Calculated properties

## isolated slab with 8 metal-atom layers built from bulk ferroelectric Pca21 Hf0.5Zr0.5O2 in the (011) orientation, polarization along c, Hf and Zr on alternating planes, (1×2) surface cell of 75 Å² with 3 extra F⁻ on the positive side and 3 F on O sites on the negative side
r²SCAN+rVV10 results
remark: not checked against measurements; includes the effect of the field from its faces' net charge; rough, as the bare film leaves this phase
energy change from the bare film (per pair of charges put on the faces, taking up HF and giving off H2O, negative if favorable): -2.352 eV

## freestanding (100)-oriented tetragonal HfO2 (P42/nmc) thin film with a thickness of 8 cation layers, indexing cell: 3.6 × 3.6 × 5.2 Å, surface substitution: O → 2 F, count on each face: 3 per 37 Å² cell
r²SCAN+rVV10 results
remark: not checked against measurements; it may have no barrier to the lower form; rough, as the bare film leaves this phase; only metastable
energy change from the bare film (per O replaced by 2 F, taking up HF and giving off H2O, negative if favorable): -1.844 eV

## freestanding (100)-oriented tetragonal ZrO2 (P42/nmc) thin film with a thickness of 8 cation layers, hkl in the 3.6 × 3.6 × 5.2 Å cell setting, NH-for-O substitution at 1 per 37 Å² on each face
one-shot HSE06 on r²SCAN+rVV10 orbitals and geometries results
remark: not checked against measurements; it may have no barrier to the lower form; rough, as the bare film leaves this phase; only metastable
energy change from the bare film (per O replaced by NH, taking up NH3 and giving off H2O, negative if favorable): 1.647 eV